DFT results

the WF2Cl2 + F channel of gas-phase WF3Cl2 dissociation was studied in ωB97M-V//ωB97X-D3(BJ) (remark: not checked against measurements), where its bond dissociation energy D_0 equals 4.76 eV.

Within ωB97M-V//ωB97X-D3(BJ), AsH(SiH3) → AsH + SiH3 (gas phase) (remark: not checked against measurements) is found to have a bond dissociation energy D_0 of 2.62 eV.

Within r²SCAN-D4//ωB97X-D3(BJ), the RuHCl2 + H channel of gas-phase RuH2Cl2 dissociation (remark: not checked against measurements) is found to have a bond dissociation energy D_0 of 2.54 eV.

Within ωB97M-V//ωB97X-D3(BJ), the gas-phase dissociation SeO2(OH) → SeO2 + OH (remark: not checked against measurements) is found to have a bond dissociation energy D_0 of 1.04 eV.

Within PBE0-D3(BJ)//ωB97X-D3(BJ), the gas-phase dissociation AlCl2(OSiH3) → AlCl2 + SiH3O (remark: not checked against measurements) is found to have a bond dissociation energy D_0 of 5.41 eV.

Within ωB97M-V//ωB97X-D3(BJ), the gas-phase dissociation RhCp(CO)(NCMe) → RhCp(CO) + MeCN (NCMe: acetonitrile) (remark: not checked against measurements; a ground state's spin is unsure) is found to have a bond dissociation energy D_0 of 1.25 eV.

Within PBE0-D3(BJ)//ωB97X-D3(BJ), Si2H3 → SiH2 + SiH (gas phase) (parent molecule: disilenyl radical) (remark: not checked against measurements) is found to have a bond dissociation energy D_0 of 2.68 eV.

Within ωB97M-V//ωB97X-D3(BJ), the gas-phase dissociation Ru(C6H6)(cod) → Ru(C6H6) + cod (cod: 1,5-cyclooctadiene) (remark: not checked against measurements) is found to have a bond dissociation energy D_0 of 3.49 eV.

the gas-phase dissociation Ga(iPr) → Ga + iPr was studied in ωB97M-V//ωB97X-D3(BJ) (remark: not checked against measurements), where its bond dissociation energy D_0 equals 2.21 eV.

the dissociation of gaseous NiBr into Ni and Br atoms was studied in B2GP-PLYP-D3(BJ)//ωB97X-D3(BJ) (remark: not checked against measurements; includes a large, rough spin-orbit shift), where its bond dissociation energy D_0 equals 3.38 eV.

CF3CH2CHF2 → CF3CH2 + CHF2 (gas phase) (parent molecule: 1,1,1,3,3-pentafluoropropane) was studied in B2GP-PLYP-D3(BJ)//ωB97X-D3(BJ) (remark: not checked against measurements), where its bond dissociation energy D_0 equals 3.93 eV.

the gas-phase dissociation HfMeF3 → HfMeF2 + F was studied in r²SCAN-D4//ωB97X-D3(BJ) (remark: not checked against measurements), where its bond dissociation energy D_0 equals 7.10 eV.